crystal, space group, system, method, result
Mg2InN, P63/mmc, -, HSE06, theoretical energy band gap 0.00 eV
Zr6NiSb2, P-62m, -, r2SCAN, ΔE for the lowest-energy site swap of two unlike atoms 1.97 eV
La4Ga3Ge, Pmm2, -, r2SCAN, formation energy from the elements -0.78 eV per atom
Ga2Sn2S5, Pna21, -, "the study of doping limits (r2SCAN, against HSE06's band edges)", "upper limit of the Fermi level under n-type doping, measured down from the CBM 0.75 eV; p-type doping limit above the VBM 0.27 eV"
α-Co, P63/mmc, isolated Nb impurity, r2SCAN, heat of solution of niobium on the cobalt sublattice 0.77 eV; Co-site substitutional solution enthalpy of Nb at solute saturation 1.03 eV; misfit volume of substitutional niobium on the cobalt sublattice 6.6 Å³
V6Si5, Ibam, (001) facet, r2SCAN, surface formation energy 2.25 J m-2
HfTa2Te6, P-31m, -, r2SCAN+D4, formation energy from the elements -0.57 eV per atom
pyroxene NaMnGe2O6, -, -, r2SCAN+U, theoretical minimum direct band gap 1.18 eV; theoretical band gap with SOC 1.18 eV